First-principles data

[DFT (r2SCAN)] Cs3Sb4 (space group Cmcm, orthorhombic): G-modulus = 5 GPa, Young modulus = 12 GPa